Calculated properties

Formula; Case; Functional; Remark; Result
the reaction Al(CH3)2(Cp)* → Al(CH3)2* + (Cp)* on Al/Ru-terminated RuAl(110); -; harmonic transition-state theory on optB88-vdW//rev-vdW-DF2; "the same calculation in rev-vdW-DF2 missed its lab check on barriers; further bonds break past the saddle"; "log10 of the backward rate constant in s⁻¹ (300 °C, per site at unit coverages) 7.4; log10 of the reaction probability per collision from the gas (300 °C) 0.0"
the reaction HCHO* → HCO* + H* on Ru(0001) precovered with 3.1 Me-amd per nm²; 1.59 nm² cell, Me-amd: N,N'-dimethylacetamidinate; harmonic transition-state theory on rev-vdW-DF2; "this method missed its lab check on clean surfaces' barriers; an adsorbed state may be short-lived"; log10 of the backward rate constant in s⁻¹ (300 °C, per site at unit coverages) 8.8
SiH₂Cl₂* → SiH₂Cl* + Cl*, Co/Si-terminated CoSi(100), 3.2 Me-amd nm⁻² precoverage; 1.56 nm² cell, Me-amd: N,N'-dimethylacetamidinate; harmonic transition-state theory on RPBE//rev-vdW-DF2; "the layer rearranges into a lower form than its reference; the layer has a lower arrangement that the search missed"; log10 of the backward rate constant in s⁻¹ (300 °C, per site at unit coverages) -0.9
CH₃CH₂I* dissociation to CH₂CH₂I* + H* on CH₂CHCH₂/Rh(111) with 3.0 CH₂CHCH₂ species/nm²; periodic surface cell of 1.01 square nanometres; harmonic transition-state theory on r2SCAN+rVV10//rev-vdW-DF2; "the same calculation in rev-vdW-DF2 missed its lab check on clean surfaces' barriers; the layer rearranges into a higher form than its reference, and a lower one may exist; an adsorbed state may be short-lived; the slab's lower magnetic state isn't used"; log10 of the backward rate constant in s⁻¹ (300 °C, per site at unit coverages) 6.3
MoOBr* → MoBr* + O* on Si-terminated Mo₃Si(110) with 8.9 O nm⁻² preadsorbed; periodic surface cell of 1.35 square nanometres; harmonic transition-state theory on rev-vdW-DF2; "this method missed its lab check on clean surfaces' barriers; the surface itself rearranges; the layer rearranges into a lower form than its reference; the layer has a lower arrangement that the search missed; the layer rearranges into a higher form than its reference, and a lower one may exist"; log10 of the backward rate constant in s⁻¹ (300 °C, per site at unit coverages) 5.8
the reaction CH3C(CH)CH* → CH3C(C)CH* + H* on Al/Cu-terminated θ-CuAl2(101); -; harmonic transition-state theory on RPBE//rev-vdW-DF2; -; log10 of the backward rate constant in s⁻¹ (300 °C, per site at unit coverages) 4.2
SiH₃Cl* → SiH₃* + Cl* on Ni/Si-terminated NiSi(111) with 8.6 preadsorbed CO per nm²; periodic surface cell of 1.16 square nanometres; harmonic transition-state theory on optB88-vdW//rev-vdW-DF2; "the same calculation in rev-vdW-DF2 missed its lab check on clean surfaces' barriers; the surface itself rearranges; the layer rearranges into a higher form than its reference, and a lower one may exist; the barrier may be too high, as the path starts above the reactants' lowest state"; log10 of the backward rate constant in s⁻¹ (300 °C, per site at unit coverages) -8.1
Co(CH₂CHCH₂)(CO)(a) → Co(CO)(a) + CH₂CHCH₂(a) on the cobalt (0001) surface; -; harmonic transition-state theory on r2SCAN+rVV10//rev-vdW-DF2; "the same calculation in rev-vdW-DF2 missed its lab check on barriers; a ligand is bound by another atom than usual; DFT didn't follow the whole path"; log10 of the backward rate constant in s⁻¹ (300 °C, per site at unit coverages) 4.8